monoclinic HfO2 (space group P21/c), Si on Hf's site next to Si on Hf's site, in its lowest form at each charge
functional: DD-r2SCAN
remark: not checked against measurements
transition level above valence band (0/-2): 5.43 eV
pressure coefficient of the transition level's height above the valence band (0/-2): 31 meV/GPa
pressure coefficient of the transition level's depth below the conduction band (0/-2): -23 meV/GPa

cubic scandium sesquioxide (space group Ia-3), Pt_i center
functional: r2SCAN with HSE06 band edges
remark: a lower state may be missing; spin-orbit coupling matters here, and is left out; less sure for a partly filled d or f shell; the host's gap may be too narrow
transition level above valence band (+2/0): 2.56 eV
transition level below conduction band (+2/0): 3.14 eV